First-principles data

A 2D sheet of VCl3 (space group P-31m, #162) (2 layers) was studied in PBEsol+SOC, where its density of states within about 0.2 eV of the Fermi energy equals 1.051 states/eV per atom, its largest atomic spin magnetic moment equals 1.868 μB and its maximum absolute site-resolved orbital moment m_orb equals 0.064 μB.

Within r²SCAN, Ga2Ag2Ca (space group P4/nmm, #129) is found to have a density of states within about 0.2 eV of the Fermi energy of 0.422 states/eV per atom.

FeScSi (space group I4/mmm, #139) was studied in PBEsol+SOC, where its density of states within about 0.2 eV of the Fermi energy equals 0.570 states/eV per atom.

A (100)-oriented surface of LaCaBa (space group P4/nmm, #129) (5.9 Å film) was studied in r²SCAN (remark: doubtful), where its density of states within about 0.2 eV of the Fermi energy equals 1.591 states/eV per atom.

Within GGA-PBEsol, a (10-10)-oriented surface of Bi5Au3Sb (space group P31m, #157) (11.7 Å film) is found to have a density of states within about 0.2 eV of the Fermi energy of 0.516 states/eV per atom.

Within HSE, a (11-20)-oriented surface of NiCoMo2Si2 (space group R3m, #160) (3.9 Å film) is found to have a density of states within about 0.2 eV of the Fermi energy of 0.512 states/eV per atom.

Within GGA-PBEsol, a (100)-oriented surface of NbHf4C5 (space group I4/m, #87) (7.2 Å film) is found to have a density of states within about 0.2 eV of the Fermi energy of 0.283 states/eV per atom.

A (0001)-oriented surface of Au6GeBi2 (space group P-3m1, #164) (11.6 Å film) was studied in DFT-LDA, where its density of states within about 0.2 eV of the Fermi energy equals 0.384 states/eV per atom.

Within r²SCAN, Rh2CrTe4 (space group C2/m, #12) is found to have a density of states within about 0.2 eV of the Fermi energy of 0.424 states/eV per atom, a spin polarization near the Fermi level of 25.64 % and a largest atomic spin magnetic moment of 3.476 μB.

A (010)-oriented surface of Nb3Ti3Zr (space group P21/m, #11) (11.8 Å film) was studied in r²SCAN, where its density of states within about 0.2 eV of the Fermi energy equals 1.460 states/eV per atom.

A (110)-oriented film of GaGe2Bi (about 8 Å thick, with Sb for the outermost Bi) was studied in DFT-LDA, where its density of states within about 0.2 eV of the Fermi energy equals 0.225 states/eV per atom.

Rh3Al4 (space group R-3m) was studied in GGA-PBEsol, where its density of states within about 0.2 eV of the Fermi energy equals 0.473 states/eV per atom.

Within WC, a (110)-oriented surface of Al3Ni2V (space group P4/mmm, #123) (7.8 Å film) is found to have a density of states within about 0.2 eV of the Fermi energy of 0.662 states/eV per atom.

A (001)-oriented surface of Zr8La (space group I4/mmm, #139) (6.8 Å film) was studied in TASK, where its density of states within about 0.2 eV of the Fermi energy equals 1.328 states/eV per atom.

Within DFT-LDA, a (001)-oriented film of AuPtTi (about 8 Å thick (on the ordered crystal's own axes), with Cu for the outermost Au) is found to have a density of states within about 0.2 eV of the Fermi energy of 1.042 states/eV per atom.

A (110)-oriented surface of AlTi4Sb (space group C2/m, #12) (6.8 Å film) was studied in GGA-PBEsol, where its density of states within about 0.2 eV of the Fermi energy equals 1.239 states/eV per atom.

The (100) surface of AgCuZn2 (space group I-4m2) (9.3 Å film) was studied in r²SCAN (remark: doubtful), where its density of states within about 0.2 eV of the Fermi energy equals 0.310 states/eV per atom.

A (001)-oriented surface of Cu2Au5 (space group C2/c, #15) (3.6 Å film) was studied in GGA-PBEsol, where its density of states within about 0.2 eV of the Fermi energy equals 0.370 states/eV per atom.

Within N12, a (110)-oriented surface of AlZnY2 (space group P4/mmm, #123) (10.0 Å film) is found to have a density of states within about 0.2 eV of the Fermi energy of 0.949 states/eV per atom.

Within GGA-PBEsol, Nb2Ta2HfC5 (space group C2/m, #12) is found to have a density of states within about 0.2 eV of the Fermi energy of 0.310 states/eV per atom, a Hill-averaged shear modulus G_H of 223.4 GPa, a polycrystalline Young's modulus (Hill) of 542.4 GPa, a polycrystalline Poisson's ratio ν (Hill average) of 0.214, a speed of sound (longitudinal, polycrystalline) of 7.254 km s⁻¹ and a transverse wave speed c_T in a polycrystalline solid of 4.375 km s⁻¹.

Within r2SCAN+D3(BJ)-ATM, a (010)-oriented surface of ordered Ba0.5Sr0.5Ge (space group Pmc21, #26) (18.8 Å film) is found to have a density of states within about 0.2 eV of the Fermi energy of 0.537 states/eV per atom.

Within r²SCAN, Ti2HfC2N (space group I4mm, #107) is found to have a density of states within about 0.2 eV of the Fermi energy of 0.242 states/eV per atom.

Within GGA-PBEsol, the (010) surface of Ba4Sr3Ca2 (space group C2/m) (6.7 Å film) is found to have a density of states within about 0.2 eV of the Fermi energy of 1.421 states/eV per atom.

The (11-20) surface of CoPdCuSn (space group P3m1) (5.8 Å film) was studied in r²SCAN, where its density of states within about 0.2 eV of the Fermi energy equals 0.392 states/eV per atom, its spin polarization near the Fermi level equals 12.13 % and its largest atomic spin magnetic moment equals 1.985 μB.